Computed values

r2SCAN predicts that a (213̄1) slab of MoHfP [P6̄2m] has a surface energy per unit area of 2.5 J/m2.

r2SCAN predicts that PtBi₈Si₇O₂₈ [P1] has a shear modulus of 37 GPa and a tensile modulus of 89 GPa.

r2SCAN+rVV10 gives ThB₄ [P4/mbm] a ΔEf of -0.7 eV atom⁻¹. Experimentally, ThB4 (P4/mbm) has a formation enthalpy of -218 kJ/mol, or -0.452 eV/atom.

r2SCAN gives PdAuSn2 [P-3m1] a magnetic moment of 0.0 μ_B/atom.